monolayer MoSi₂N₄ stacked on monolayer WSTe by r2SCAN+rVV10 -> Eb 19.6 meV Å⁻², separation between the two sheets 3.57 angstrom, interfacial dipole step ΔV -0.129 eV
trigonal CaMg₂As₂ (0001) grown on hexagonal Na₃P (0001) by r2SCAN+rVV10 -> interfacial work of separation 0.672 J/m², shortest interfacial contact distance 2.78 angstrom, interface dipole barrier 1.36 eV
monolayer Mg(OH)₂ stacked on monolayer BiITe by HSE06 with r2SCAN's spin-orbit shift -> computed energy gap of BiITe 1.17 eV, computed energy gap of Mg(OH)₂ 4.69 eV
Au(111) on Ta-ended Ta2N(10−11) (ε-Fe2N structure) by r2SCAN+rVV10 -> interfacial work of separation 4.14 J/m², work of adhesion Wad (at most 2γ_metal) 2.45 J/m², equilibrium wetting angle θeq 0 deg, separation between the metal and substrate slabs 1.67 angstrom